Computed values

Be3ZnTe4 (space group P-43m) by HSE06 (remark: doubtful: it includes the strain energy of another functional's geometry) → energy of mixing ΔE_mix (reference states: ZnTe and BeTe, both in space group F-43m) 21.98 meV/atom
BeZnTe2 (space group P-4m2) by WC (remark: doubtful: it includes the strain energy of another functional's geometry) → energy of mixing ΔE_mix (reference states: ZnTe and BeTe, both in space group F-43m) 18.41 meV/atom